First-principles data

Task: estimate the PBEsol result for the (1 0 0) face of ordered In0.2Al0.8P0.2Sb0.8 (space group I-4, tetragonal) (film 19.2 angstroms in thickness).
Answer: surface energy per unit area 0.9 J/m2

Task: estimate the Buckingham (force field) result for the (1 1 0) face of columbite TiO2 (film 3.5 angstroms in thickness).
Answer: surface energy per unit area 1.7 J/m2
Measurements on TiO2 (rutile, P42/mnm) find a mean surface energy of 2.2 J/m² (surface enthalpy).

Task: estimate the PBEsol result for the (1 0 0) face of Al5 Ni2 Ti1 (space group I4/mmm, tetragonal) (film 9.8 angstroms in thickness).
Answer: surface energy per unit area 1.9 J/m2

Q: What does HSE06 give for the (1 1 0) face of K1 O1 (space group Cmce, orthorhombic) (film 4.8 angstroms in thickness)?
A: The surface energy per unit area is 0.3 J/m2.

Task: estimate the PET-OMat-S (machine-learned potential) result for the (0 1 0) face of Ag2 Al1 (space group P21/m, monoclinic) (film 8.9 angstroms in thickness).
Answer: surface energy per unit area 0.9 J/m2

Q: What does EAM (force field) give for the (11-20) face of Fe4 Ni3 (space group R3m, rhombohedral) (film 3.7 angstroms in thickness)?
A: The surface energy per unit area is 1.8 J/m2.

Q: What does CHGNet 0.3.0 (machine-learned potential) give for the (11-20) face of Eu2 O2 S1 (space group P-3m1, trigonal) (film 7.7 angstroms in thickness)?
A: The surface energy per unit area is 0.7 J/m2.

Task: estimate the PBEsol result for the (1 1 0) face of Ag3 Ti4 (space group I4/mmm, tetragonal) (film 8.1 angstroms in thickness).
Answer: surface energy per unit area 1.9 J/m2

Task: estimate the SCAN result for the (1 0 0) face of Ga1 I5 Na4 (space group C2/m, monoclinic) (film 13.1 angstroms in thickness) (remark: doubtful: it includes the strain energy of another functional's geometry).
Answer: surface energy per unit area 0.3 J/m2

Task: estimate the PET-OMat-S (machine-learned potential) result for the (0 0 1) face of Nb1 Rh1 (space group Pmma, orthorhombic) (film 4.8 angstroms in thickness).
Answer: surface energy per unit area 1.9 J/m2

Q: What does HSE06 give for the (11-20) face of As1 Ba2 Ga1 Pt6 (space group R-3m, rhombohedral) (film 6.7 angstroms in thickness) (remark: doubtful: it includes the strain energy of another functional's geometry)?
A: The surface energy per unit area is 0.9 J/m2.

Q: What does r2SCAN give for the (1 0 1) face of Co1 Fe4 Si1 (space group P4/mmm, tetragonal) (film 10.6 angstroms in thickness)?
A: The surface energy per unit area is 2.4 J/m2.

Q: What does HISS+SOC give for the (11-20) face of As2 Cs4 Zn1 (space group R-3m, rhombohedral) (film 12.3 angstroms in thickness) (remark: doubtful: it includes the strain energy of another functional's geometry)?
A: The surface energy per unit area is 0.2 J/m2.

Task: estimate the BEEF-vdW result for the (11-20) face of Br1 Sb1 Sr2 (space group R-3m, rhombohedral) (film 9.5 angstroms in thickness).
Answer: surface energy per unit area 0.5 J/m2

Task: estimate the HSE06 result for the (11-20) face of Cu2 Ni1 Pd1 (space group R-3m, rhombohedral) (film 7.8 angstroms in thickness) (remark: doubtful: it includes the strain energy of another functional's geometry).
Answer: surface energy per unit area 1.5 J/m2

Task: estimate the HISS result for the (0001) face of Cu2 Sn3 (space group R-3c, rhombohedral) (film 7.9 angstroms in thickness) (remark: doubtful: it includes the strain energy of another functional's geometry).
Answer: surface energy per unit area 0.9 J/m2

Q: What does r2SCAN+SOC give for the (1 1 0) face of Au1 La3 S6 (space group P-1, triclinic) (film 14.2 angstroms in thickness) (remark: doubtful: it includes the strain energy of another functional's geometry)?
A: The surface energy per unit area is 0.6 J/m2.

Q: What does r2SCAN give for the (1 0 0) face of Al1 As1 B2 P2 (space group I-4m2, tetragonal) (film 3.4 angstroms in thickness)?
A: The surface energy per unit area is 0.8 J/m2.

Q: What does r2SCAN give for the (1 0 0) face of ordered CdS0.6Se0.4 (space group Imm2, orthorhombic) (film 8.4 angstroms in thickness)?
A: The surface energy per unit area is 0.4 J/m2.

Task: estimate the HSE06 result for the (1 1 0) face of Fe5 Ni2 Pd1 Pt2 (space group Pmmm, orthorhombic) (film 6.4 angstroms in thickness) (remark: doubtful: it includes the strain energy of another functional's geometry).
Answer: surface energy per unit area 1.8 J/m2

Task: estimate the LDA result for the (1 0 0) face of ordered HgSe0.2Te0.8 (space group I-4, tetragonal) (film 10.2 angstroms in thickness) (remark: doubtful: it includes the strain energy of another functional's geometry).
Answer: surface energy per unit area 0.4 J/m2

Q: What does PBEsol give for the (0 1 0) face of As2 Sc3 (space group Pnma, orthorhombic) (film 7.7 angstroms in thickness)?
A: The surface energy per unit area is 1.6 J/m2.

Task: estimate the PBEsol result for the (1 1 0) face of S3 Sn1 Sr2 (space group C2/c, monoclinic) (film 10.8 angstroms in thickness).
Answer: surface energy per unit area 0.6 J/m2

Q: What does HSE06 give for the (11-20) face of Au2 Ba1 Mg1 (space group R-3m, rhombohedral) (film 14.1 angstroms in thickness) (remark: doubtful: it includes the strain energy of another functional's geometry)?
A: The surface energy per unit area is 0.6 J/m2.

Task: estimate the r2SCAN result for the (100) surface of Pb4CdS5 (space group Immm) (6.1 Å film).
Answer: surface energy per unit area 0.7 J/m2

Task: estimate the LDA result for the (110) surface of MnAl4 (space group I4/m) (13.2 Å film) (remark: doubtful: it includes the strain energy of another functional's geometry).
Answer: surface energy per unit area 1.6 J/m2

Task: estimate the GAM result for the (010) surface of La4N2SSe2 (space group C2/m) (6.0 Å film) (remark: doubtful: it includes the strain energy of another functional's geometry).
Answer: surface energy per unit area 0.9 J/m2

Q: What does PBEsol give for the (0 1 0) face of ordered CdSe0.6Te0.4 (space group R3m, rhombohedral) (film 4.4 angstroms in thickness)?
A: The surface energy per unit area is 0.2 J/m2.

Q: What does vdW-DF3-opt2 give for the (110) surface of CoPt2Ge4 (space group C2/m) (9.5 Å film) (remark: doubtful: it includes the strain energy of another functional's geometry)?
A: The surface energy per unit area is 1.4 J/m2.

Task: estimate the PBEsol result for the (001) surface of SrOsO3 (space group C2/m) (12.3 Å film).
Answer: surface energy per unit area 1.0 J/m2

Task: estimate the EAM (force field) result for the (0 1 0) face of Co2 Ni1 Pt6 (space group Fmmm, orthorhombic) (film 5.6 angstroms in thickness).
Answer: surface energy per unit area 2.5 J/m2

Task: estimate the HISS+SOC result for the (1 1 0) face of Ag1 Ca1 La1 Mg1 (space group P4mm, tetragonal) (film 5.3 angstroms in thickness) (remark: doubtful: it includes the strain energy of another functional's geometry).
Answer: surface energy per unit area 0.7 J/m2